DFT results

compound	system	method	remark	Sn 3d5/2 binding energy (referenced to the vacuum level of the adsorbate-free surface, calibrated to one measured line) [eV]
bixbyite (Ia-3) In2O3 with a hydroxylated (111) face carrying bridging OH at an areal density of 3.4 nm⁻²	Sn atom (in C6H18N3Sn; bonded to 3 N, and to O of the surface) of the adsorbed product of the step O-H* + Sn(NMe2)4 → O-Sn(NMe2)3* + HNMe2, coverage 0.56 per nm²	HSE06 ΔSCF on r2SCAN+rVV10 geometries	its lab check passed, but had no case like this; its calibration, in a metal, may not carry over; the product may have lower forms	491.13
hydroxylated monoclinic HfO2(-111), with 2.3 terminal OH, 2.3 bridging OH and 2.3 H2O per nm²	Sn atom (in C8H25N4Sn; bonded to 4 N, and to 2 O of the surface) of reacted Sn(NMe2)4 (turned into C8H25N4Sn (with H from the slab, on Hf and O)), coverage 0.76 per nm²	r2SCAN ΔSCF on r2SCAN+rVV10 geometries	its lab check passed, but had no case like this; its calibration, in a metal, may not carry over; other products may be lower	491.26
clean (100) surface of germanium with p(2×2) ordering of buckled dimers	Sn atom (in C6H18N3Sn; bonded to 3 N) of reacted Sn(NMe2)4 (split into C6H18N3Sn (on Ge) and C2H6N (on Ge)), coverage 0.78 per nm²	HSE06 ΔSCF on r2SCAN+rVV10 geometries	its lab check passed, but had no case like this; its calibration, in a metal, may not carry over; other products may be lower	490.99